DFT results

Task: estimate the HISS result for Al<sub>2</sub>PN in #123.
Answer: near-Fermi-level density of states (DOS, window half-width ≈ 0.4 eV) 0.077 states/eV per atom and maximum zone-centre phonon frequency ω<sub>max</sub> of the modelled cell 577.4 1/cm

Q: What does DFT (r2SCAN) give for Ba<sub>4</sub>Zn<sub>2</sub>SbAsBi<sub>2</sub> in #8 (remark: doubtful: the gap is so narrow that the bands may be inverted)?
A: The direction-averaged hole mass m<sub>h</sub> (harmonic mean) is 0.168 m₀.

Q: What does hybrid DFT (HSE06) give for Ga<sub>5</sub>AlP<sub>5</sub>As in #156?
A: The computed electronic band gap is 2.05 eV.

Task: estimate the evGW@r2SCAN result for MgSnO<sub>3</sub> in #155.
Answer: computed electronic band gap 5.13 eV
When MgSnO3 (phase not stated) is measured, the optical gap is 3.38 eV (film, direct allowed, spray-deposited from 1:1 Mg:Sn solution, annealed at 500 C, Tauc plot).